Calculated properties

Task: estimate the LAK on r2SCAN geometries result for a Zn atom (bonded to 4 O at 1.92 to 2.07 Å) in amorphous ternary oxide containing gallium and zinc in a mole ratio of 2 to 1 (defect-free, melt-quenched sample 4) (remark: such values missed their lab check; a learned potential made the glass).
Answer: quadrupole coupling C_Q of ⁶⁷Zn 23.9 MHz

Task: estimate the r2SCAN+rVV10 result for acetylacetone (enol) adsorbed on bare Ag(111) (molecular adsorption, coverage 0.87 nm⁻²).
Answer: net Bader charge on the adsorbate -0.05 e and work function change on adsorption -0.76 eV